Calculated properties

compound	space group	system	method	remark	energy of formation [eV/atom]	lab value
InSn	C2/m	-	DFT-PBEsol	-	0.0	-
Pb3S2Se	C2/m	-	DFT (LDA)	doubtful: it includes the strain energy of another functional's geometry	-0.7	-
Ta4Mo2SiCN4	Imm2	-	PET-OMat-S (machine-learned potential)	-	-0.5	-
HfZrSe2Te2	C2/m	-	DFT (LDA)	doubtful: it includes the strain energy of another functional's geometry	-1.1	-
FeRu	C2/m	-	DFT-PBE	doubtful: it includes the strain energy of another functional's geometry	0.1	-
rutile hafnium dioxide	-	-	DFT-PBE	-	-3.5	HfO2 (phase not stated): formation enthalpy -271 kcal/mol (298 K)
ZnCd3TeSe2S	Cm	-	PET-OMAD-S (machine-learned potential)	-	-0.5	-
NaLiSi4N6	Cm	-	r²SCAN+D3(BJ)	-	-1.4	-
ZnCdHg8S10	C222	-	DFT-PBE	-	-0.2	-
CuZnAsBr	R3m	-	DFT (LDA)	doubtful: it includes the strain energy of another functional's geometry	-0.2	-
In8Ga2PNAs8	C2	-	MACE-MPA-0+D3(BJ) (machine-learned potential)	-	-0.1	-
GeBi2Te4	R-3m	-	MACE-MPA-0 (machine-learned potential)	doubtful: it includes the strain energy of another functional's geometry	-0.2	formation enthalpy -0.2218 eV/atom (298 K, EMF)
2H-niobium(IV) selenide	P6_3/mmc	2D form, 1 ML	r²SCAN+D3(BJ)	-	-0.9	-
SnSiO4	Fmmm	-	TPSS	doubtful: it includes the strain energy of another functional's geometry	-2.1	-
FeRu3	Pm-3m	-	DFT-PBEsol	-	0.1	-
W3S3TeSe2	Cm	2D form, 1 ML	r²SCAN+D3(BJ)	-	-0.6	-
Ti2SiGe	Pmn2_1	-	DFT (LDA)	doubtful: it includes the strain energy of another functional's geometry	-0.7	-
TiCo5	R32	-	PET-OMat-S (machine-learned potential)	-	-0.1	-
Cd3ZnSe2Te2	Cmm2	-	PBE+D4	-	-0.5	-
Pt3Ni5Ge2Si2	P3m1	-	DFT-PBEsol	-	-0.4	-
CsK3Ag2SbBi	Pm	-	r²SCAN+rVV10	doubtful: it includes the strain energy of another functional's geometry	-0.4	-
half-Heusler ZrPdSn	-	-	DFT-PBEsol	-	-0.8	-
WMo3Se6Te2	Pm	-	optB88-vdW	-	-0.5	-
ZrPtS2Se2	Pm	sheet, 1 layer	DFT-r2SCAN	doubtful: it includes the strain energy of another functional's geometry	-1.0	-
CsKPbO3	P2_1/m	-	SevenNet-0 (machine-learned potential)	-	-1.3	-
Ni3Ga4	C2/m	-	r²SCAN+rVV10	-	-0.3	-
K2Ba3Sr3	R3m	-	PET-OMAD-S (machine-learned potential)	-	0.1	-
AlInPSb	Cm	-	DFT-PBE	-	-0.2	-
AgPS3	C2/m	-	MS2	doubtful: it includes the strain energy of another functional's geometry	-0.2	-
SnPt2S2Se4	C2	2D form, 1 ML	DFT-r2SCAN	doubtful: it includes the strain energy of another functional's geometry	-0.5	-
Hf2Sn3S5Se5	P3m1	-	PBE+D3(BJ)	-	-0.9	-
W2Ta2S3Te3Se2	P3m1	-	MACE-MPA-0 (machine-learned potential)	doubtful: it includes the strain energy of another functional's geometry	-0.5	-